First-principles data

Q: What does r²SCAN give for the (310) surface of TbFe8Al4 [I4/mmm]?
A: The E_surf is 1.99 J/m2.

Q: What does r²SCAN give for the (1-22) surface plane of Mg2Ag6Ga3 [P-1] (remark: perhaps lowered by a distortion)?
A: The E_surf is 0.82 J/m2.

Q: What does r²SCAN give for the (013) surface plane of Y2Co2Cu [Immm]?
A: The E_surf is 1.31 J/m2.

Task: estimate the r²SCAN result for the (110) surface of La3Sc5O12 [Ia-3d].
Answer: E_surf 1.66 J/m2